Computed values

SrSc2ZrO6 (P-3m1) by DFT-PBEsol → Hill shear modulus 51.08 GPa, E_VRH 137.6 GPa, C11 209.2 GPa, C12 110.3 GPa, C13 116.4 GPa
Ag1 Br4 Cs5 (I4/mmm, no. 139) by PET-MAD-S 1.6 (machine-learned potential) → compression modulus 10 GPa
Rh1 Zr1 (Pnma, no. 62) by DFT-r2SCAN → calculated Eg 0.0 eV; vs measured: Rh1 Zr1 (phase not stated): band gap 0 eV (a metal, no gap)
actinium oxide (P3̄m1, no. 164), at 8 GPa by DFT-r2SCAN (remark: without LO-TO splitting) → highest-frequency Γ mode without LO–TO splitting 441 1/cm
Al7 As3 P2 Sb2 (R3m, no. 160), -1.5% biaxial strain in the (10-10) plane by DFT-r2SCAN → lowest zone-center optical phonon frequency (negative if imaginary) 37.76 1/cm
La3Sb2Se (P-3m1) by PET-OMat-S (machine-learned potential) → lowest zone-center optical phonon frequency (negative if imaginary) 66.80 1/cm
ordered Mg₀.₂Cd₀.₈O (I4̄, no. 82) by PET-OMAD-S+D3(BJ) (machine-learned potential) → lowest zone-center optical phonon frequency (negative if imaginary) 73.47 1/cm, lattice thermal conductivity (κxx + κyy + κzz)/3 at 300 K 4.519 W m⁻¹ K⁻¹, lattice contribution to the thermal conductivity normal to the c axis at 300 K 4.597 W m⁻¹ K⁻¹, κL,c(300 K) 4.362 W m⁻¹ K⁻¹, mean κ_lat of the monoisotopic crystal at T = 300 K 4.590 W m⁻¹ K⁻¹
Bi1 Ca1 Na1 (F4̄3m, no. 216) by DFT-PBEsol → C44 15.40 GPa, Poisson's ratio (Voigt–Reuss–Hill average) 0.255, isotropic aggregate VP 3.269 km s⁻¹, polycrystalline shear wave velocity 1.874 km s⁻¹, ΘD (elastic) 190.9 K